{"formula": "BaCa(OH)2Cl2", "sg": "P3m1", "xc": "r²SCAN", "electron eff. mass (ab plane) [m_0]": 0.43, "electron m* (∥ c) [m_0]": 0.48}
{"formula": "K4Mn2O7", "sg": "C2/m", "xc": "r2SCAN+U", "conduction-band effective mass 5° off the bc-plane normal [m_0]": 5.5, "electron effective mass along b [m_0]": 8.7, "electron mass 5° off the c-axis [m_0]": 21}
{"formula": "Sr3LaCu4O8", "sg": "Pmc21", "xc": "r²SCAN", "electron effective mass along b [m_0]": 0.78, "electron m* (∥ c) [m_0]": 0.80, "a-axis electron effective mass [m_0]": 2.2}
{"formula": "Fr2TeO2F4", "sg": "C2/m", "xc": "r²SCAN", "me* (4° from [101]) [m_0]": 0.64, "electron mass 27° off the c-axis [m_0]": 0.72, "electron effective mass along b [m_0]": 0.73}